Computed values

Q: What does PBEsol+U give for a (010)-oriented surface of NaCoF4 (Cmmm, #65) (7.1 Å film)?
A: The net spin moment is 0.7 μB/atom.

Task: estimate the DFT (LDA) result for a neutral Cu-on-P antisite in CaCuP (P63/mmc) (24-atom cell).
Answer: electronic density of states near the Fermi level (within about 0.4 eV) 0.249 states/eV per atom

Q: What does MACE-MPA-0 (machine-learned potential) give for PdNi5 (P2/m, #10)?
A: The wavenumber of the lowest-lying optical phonon at the Brillouin zone centre (negative if imaginary) is 100.4 cm⁻¹.

Task: estimate the PBE+D3(BJ) result for an atomically thin sheet of portlandite CaH2O2 (1 layer).
Answer: electron band mass 0.76 m_0